First-principles data

Task: estimate the r²SCAN result for intermetallic BaIr<sub>2</sub>Al<sub>9</sub> [P6/mmm, hexagonal].
Answer: size of the Ir NMR quadrupolar coupling C<sub>Q</sub> 198 MHz and highest Ir NQR frequency 99.2 MHz

Task: estimate the r²SCAN result for intermetallic HfNb<sub>2</sub>Au [P4mm, tetragonal].
Answer: size of the Au NMR quadrupolar coupling C<sub>Q</sub> 284 MHz and highest Au NQR frequency 142 MHz

Task: estimate the r²SCAN result for intermetallic Sr<sub>2</sub>Cu<sub>3</sub>AuSn<sub>4</sub> [P-4m2, tetragonal].
Answer: size of the Au NMR quadrupolar coupling C<sub>Q</sub> 38.0 MHz and highest Au NQR frequency 19.0 MHz

Q: What does r²SCAN give for Ca4IrBi [C2/c]?
A: The size of the Bi NMR quadrupolar coupling C<sub>Q</sub> is 247 MHz and the highest Bi NQR frequency is 41.2 MHz.